2H-MoS2 (P63/mmc) with Os on 4.17% of the Mo sites (7.7×10²⁰ cm⁻³) (bulk layered crystal, periodic array of neutral dopants, at the undoped r2SCAN+rVV10 lattice, site symmetry mm2, no spin-orbit coupling) was studied in LAK on r2SCAN+rVV10 geometries (remark: not checked against measurements; one dopant per cell can't show mixed charge states), where its number of mobile carriers per dopant in the bands of the host equals 0.00.
SiH$_{3}$CH$_{3}$(ad) → SiH$_{2}$CH$_{3}$(ad) + H(ad) on NiSi(111) (Ni/Si-terminated) with dmap precoverage 1.9 nm⁻² (1.54 nm² cell, dmap: 1-dimethylamino-2-propoxide) was studied in RPBE//rev-vdW-DF2 (remark: the layer has a lower arrangement that the search missed; the saddle has no imaginary mode on a rigid slab; the barrier may be too low, as DFT didn't follow the whole path; any barrier to entering the layer is left out), where its TS energy vs. gas-phase reactant equals 0.50 eV.
An In atom (bonded to 5 O and 1 H; to 7 O without the defect; 2.25 Å from the defect) at interstitial H (charge -1; as H on metal; nearest metals In at 1.7 Å, In at 2.3 Å, Ga at 3.0 Å, In at 3.1 Å and Ga at 3.1 Å) in amorphous In-Ga-O with In:Ga = 1:2 was studied in HSE06 on r2SCAN geometries (remark: such values missed their lab check, which had only other elements; a learned potential made the glass; usually not the lowest form at this charge), where its ¹¹⁵In nuclear quadrupole coupling constant (C_Q) equals -270 MHz.
Within binary-encounter-Bethe (BEB) theory on G0W0 levels//ωB97X-D3(BJ), gaseous Si(OH)(OEt) (name: ethoxo(hydroxo)silicon) (remark: not checked against measurements) is found to have a k$_{ion}$ (Maxwellian electrons, k$_{BT}$ = 2 eV) of 3e-16 m³/s, a k$_{ion}$ (Maxwellian electrons, k$_{BT}$ = 3 eV) of 2.4e-15 m³/s, a k$_{ion}$ (Maxwellian electrons, k$_{BT}$ = 5 eV) of 1.6e-14 m³/s and a k$_{ion}$ (Maxwellian electrons, k$_{BT}$ = 10 eV) of 8.5e-14 m³/s.
Within HSE, the (Ga$_{\mathrm{Zr}}$–N$_{\mathrm{O}}$) defect complex in monoclinic ZrO$_{2}$ (P2$_{1}$/c, monoclinic) (charge +3, spin 1/2, on the O site with 3 Zr at a mean 2.09 Å, about C1 symmetry, nucleus: Zr with 6 O at 2.00 to 2.29 Å and 1 N at 2.79 Å, 2.79 Å from the atom with the most spin) (remark: the isotropic part is numerically unsure by about 3 MHz; the isotropic part lacks core polarization) is found to have an isotropic ⁹¹Zr HFCC of 6.93 MHz.
An N atom (in H6NSi2; bonded to 2 Si, and to Si of the surface) of reacted trisilylamine (split into SiH3 (on Ge) and H6NSi2 (on Si)) on bare Si0.5Ge0.5(100), with buckled dimers (p(2×2)) (coverage 0.82 per nm²) was studied in HSE06 ΔSCF on r2SCAN+rVV10 geometries (remark: not checked against measurements; one random arrangement of the alloy; other products may be lower), where its N 1s core-level shift with respect to N bound to 3 Si atoms in gaseous SiH$_{3}$(NSi$_{2}$H$_{6}$) equals -1.54 eV.
The recoil ejection of Zn from the surface of unterminated wurtzite-phase ZnO(10-10) (one trajectory, Zn atom with 3 Zn-O bonds to the surface, 0.34 Å down from the highest atom, given 9.671 eV at 25° from the outward surface normal, random unshadowed azimuth, cell area 1.34 nm², T = 0 K) was studied in r2SCAN molecular dynamics, where its maximum restoring force on the Zn atom equals 4.26 eV/Å, its Zn rise at F$_{max}$ equals 1.37 Å, its emission angle with respect to the normal at the moment the zinc escapes the surface equals 47 deg, its lateral translational energy of Zn upon detachment from the surface equals 0.53 eV, its kinetic energy E$_{k}$ of the slab as the zinc atom comes free of the surface equals 1.34 eV and its greatest atomic displacement in the substrate at the instant the recoiling Zn escapes equals 0.62 Å.
The reaction 1/2 Br2(g) → Br(surface) on Br-covered (11.5 per nm²) rearranged C54-TiSi$_{2}$(001), starting from the bare surface (surface unit cell of 1.57 nm²) was studied in rev-vdW-DF2//r2SCAN+rVV10 (remark: not checked against measurements; a rebuilt layer, which a real surface needn't reach), where its avg. reaction energy, zero to current coverage equals -1.69 eV and its ΔE$_{r}$ averaged over the coverage interval starting at 7.7 nm⁻² and ending at this coverage equals -1.08 eV.